DFT results

HSE06 run on hexagonal lanthanum(III) oxide, scandium replacing lanthanum, charge +1, spin 1/2, about Cs symmetry, nucleus: La with 7 O at 2.33 to 2.77 Å, 2.77 Å from the atom with the most spin, mean of 2 alike (remark: the isotropic part lacks core polarization) finished: isotropic ¹³⁹La hyperfine coupling a = -14.9 MHz, axial ¹³⁹La hyperfine coupling b (A∥ = a + 2b) = -0.81 MHz